* Zr2S (P63/mmc): HSE12 DOS within ~0.2 eV of E$_{F}$ 0.283 states/eV per atom
* MgLa$_{2}$GaN (magnesium lanthanum gallium nitride) (No. 123): DFT (PBEsol) atomic volume 22.0 Å³/atom
* ScNi$_{2}$P$_{2}$ (scandium nickel phosphide) (No. 139): DFT (PBEsol) C$_{33}$ 307.5 GPa, C$_{44}$ 98.04 GPa, orientationally averaged unscreened plasma frequency 4.010 eV, basal-plane Drude plasma energy ħω_p 3.850 eV, bare c-axis plasma frequency ω$_{p}$,c 4.311 eV, direction-averaged ρλ 16.40 10⁻¹⁶ Ω m²
* Pb$_{2}$CdSnSe$_{4}$ (lead cadmium tin selenide) (No. 160), -0.8% uniaxial strain along [0001]: DFT (PBEsol) (remark: doubtful: the gap is so narrow that the bands may be crossed or inverted) calculated direct gap E$_{g}$,dir 0.112 eV
* intermetallic NbAu$_{4}$ (No. 87), -0.8% uniaxial strain along [001]: HSEsol atomic volume 16.8 Å³/atom
* Mg$_{2}$BN$_{2}$Cl (No. 15): B3LYP calculated direct gap E$_{g}$,dir 5.592 eV, Hill shear modulus 30.66 GPa, E$_{VRH}$ 80.58 GPa, Hill-averaged Poisson ratio 0.314, longitudinal sound velocity v$_{l}$ (polycrystalline) 7.119 km/s, polycrystalline transverse sound velocity 3.707 km/s
* intermetallic V$_{3}$Al (No. 223): HSE12s magnetic moment 0.60 μB/atom
* RuCuAl (P4/nmm): HSE06 hybrid DFT ΔE$_{f}$ -0.35 eV atom⁻¹